Q: What does vdW-DF-C09 give for HfPtTe4 [P2/m]?
A: The DOS within ~0.2 eV of EF is 0.393 states/eV per atom.

Q: What does DFT-PBE give for LaNi3Pb2 [P6/mmm, no. 191]?
A: The DOS within ~0.2 eV of EF is 1.131 states/eV per atom.

Task: estimate the rVV10 result for InPd6Au [P4/mmm, no. 123].
Answer: DOS within ~0.2 eV of EF 0.908 states/eV per atom

Task: estimate the DFT-PBEsol result for SrPtSb [P-6m2, no. 187] ((0001) plane strained biaxially by +1.5%, remaining dimensions unchanged).
Answer: DOS within ~0.2 eV of EF 0.484 states/eV per atom, ⟨vF⟩ 6.103 10⁵ m/s, strain energy Es 8.433 meV atom⁻¹ and mean in-plane stress σ∥ (positive = tensile) 3.321 GPa

Task: estimate the DFT-PBEsol result for rock-salt InTe (pressure: 1 GPa).
Answer: DOS within ~0.2 eV of EF 0.438 states/eV per atom

Task: estimate the DFT-r2SCAN result for ZrAg [P4/mmm].
Answer: DOS within ~0.2 eV of EF 0.974 states/eV per atom, ⟨vF⟩ 5.286 10⁵ m/s, Voigt–Reuss–Hill shear modulus 26.44 GPa, E_Hill 73.30 GPa, ΔE (vs. P4/nmm phase) 131.2 meV atom⁻¹ and Poisson's ratio (Voigt–Reuss–Hill average) 0.386

Task: estimate the DFT (LDA) result for PtNiAl2 [Pmn2_1, no. 31] ([010] axis strained uniaxially by -4.5%).
Answer: DOS within ~0.2 eV of EF 0.344 states/eV per atom

Task: estimate the SCAN result for PtCu [P3m1, no. 156].
Answer: DOS within ~0.2 eV of EF 0.516 states/eV per atom

Task: estimate the DFT-PBE result for PdCuAuSn [Pmm2] (-2.4% biaxial strain in the (100) plane).
Answer: DOS within ~0.2 eV of EF 0.357 states/eV per atom, strain energy Es 9.621 meV atom⁻¹ and mean in-plane stress σ∥ (positive = tensile) -4.126 GPa

Task: estimate the MS2 result for Pb2ZnS2Se [I-4m2, no. 119] (with the lattice vectors of Cd2ZnS2Se).
Answer: DOS within ~0.2 eV of EF 0.144 states/eV per atom

Q: What does DFT-r2SCAN give for α-LaC2?
A: The DOS within ~0.2 eV of EF is 0.331 states/eV per atom and the ⟨vF⟩ is 7.469 10⁵ m/s.

Q: What does DFT-PBEsol give for Ir2Co3Ni [C2/m] (+1.2% uniaxial strain along [001])?
A: The DOS within ~0.2 eV of EF is 1.337 states/eV per atom, the spin polarisation in the vicinity of the Fermi level is -15.86 %, the maximum local spin moment is 1.583 Bohr magnetons, the strain energy Es is 1.720 meV atom⁻¹ and the uniaxial normal stress (compression negative) is 3.833 GPa.

Task: estimate the rev-vdW-DF2 result for Cr2OSeI2 [Pmm2] (on the lattice of Cr2OSI2).
Answer: DOS within ~0.2 eV of EF 0.145 states/eV per atom, spin polarisation in the vicinity of the Fermi level 99.91 % and maximum local spin moment 3.031 Bohr magnetons

Q: What does DFT-PBEsol give for WTiS2Te2 [P-6m2]?
A: The DOS within ~0.2 eV of EF is 0.605 states/eV per atom and the maximum local spin moment is 0.000 Bohr magnetons.

Q: What does DFT-PBEsol give for HfZrCN [P3m1, no. 156] ([1-100] axis strained uniaxially by -2.4%)?
A: The DOS within ~0.2 eV of EF is 0.307 states/eV per atom, the ⟨vF⟩ is 5.232 10⁵ m/s, the strain energy Es is 9.445 meV atom⁻¹ and the uniaxial normal stress (compression negative) is -10.27 GPa.

Task: estimate the AM05 result for RuPd2NiGe2 [P-4m2] (-0.5% biaxial strain in the (001) plane).
Answer: DOS within ~0.2 eV of EF 0.756 states/eV per atom